Calculations on a surface O atom (bonded to 2 Hf, and to Si of the adsorbate; 0.1 Å below the adsorbate-free surface's top heavy atom) beside intact adsorbed SiCl4 on OH-terminated m-HfO₂(001) (7.6 bridging OH nm⁻²) (adsorbed at a surface density of 0.95 × 10¹⁴ per cm²) with HSE06 ΔSCF on r2SCAN+rVV10 geometries (remark: its lab check passed, but had no case like this) yield an E_B(O 1s) (adsorbate-free surface E_vac = 0, calibrated to one experimental line) of 536.56 eV and an O 1s binding energy shift relative to the substrate peak of 1.25 eV.
Calculations on a surface O atom (bonded to H and Si, and to B of the adsorbate; donating an H bond to O; 0.1 Å below the adsorbate-free surface's top heavy atom) beside intact adsorbed BI3 on SiO₂(101) (α-cristobalite, single SiOH: 4.9 nm⁻²) (adsorbed at a surface density of 0.61 × 10¹⁴ per cm²) with PBEsol ΔSCF on r2SCAN+rVV10 geometries (remark: its lab check passed, but had no case like this) yield an E_B(O 1s) (adsorbate-free surface E_vac = 0, calibrated to one experimental line) of 540.17 eV and an O 1s binding energy shift relative to the substrate peak of 2.23 eV.